Calculated properties

According to DFT-r2SCAN, Na₃GdC₃O₉ (Ama2) (for T = 300 K) has an intragrain lattice thermal conductivity along a for a grain size of 100 nm of 1.2 W/m-K, a lattice thermal conductivity along the b axis within a single 100 nm grain of 1.1 W/m-K and an intragranular κ_lat along the c axis (grain size 100 nm) of 1.0 W/m-K.